Y3InO (No. 139) was studied in r²SCAN, where its indium site moment equals -0.04 Bohr magnetons. Within HSE06, Ba2Bi2CuMgF14 (C2/c) is found to have a calculated bandgap energy of 4.77 eV. Within r²SCAN, Pt12Ga3Sb (No. 123) is found to have an average interband dielectric loss factor ε″ over the 800–2500 nm band of 24. Mg2WO5 (Cmcm) was studied in r²SCAN shifted to the HSE06 gap, where its refractive index in the long-wavelength limit equals 1.98, its clamped-ion dielectric permittivity ε(∞) equals 3.93, its n(589 nm) equals 2.04, its static electronic birefringence equals 0.115, its 589 nm birefringence equals 0.124 and its Abbe number Vd equals 24. CoRhSi (No. 129) was studied in r²SCAN, where its reflectivity (450 nm) equals 48 %, its reflectivity (550 nm) equals 45 %, its reflectivity (633 nm) equals 48 % and its reflectivity (650 nm) equals 48 %. Within r²SCAN+U+rVV10, NiS2O6F2 (No. 147) is found to have a mean atoms-in-molecules (AIM) charge on Ni of 1.50 e, a mean atoms-in-molecules (AIM) charge on S of 4.11 e, a mean atoms-in-molecules (AIM) charge on O of -1.38 e and a mean atoms-in-molecules (AIM) charge on F of -0.72 e. Mn2SCl2 (No. 164) was studied in r²SCAN+rVV10, where its energy above the convex hull equals 10 meV atom⁻¹, its cohesive energy equals 3.96 eV per atom and its calculated density equals 3.48 g/cm^3. BaSr2Ag3 (No. 123) was studied in r²SCAN, where its product of resistivity and electron mean free path along the least favourable axis equals 17.1 ×10⁻¹⁶ Ω m².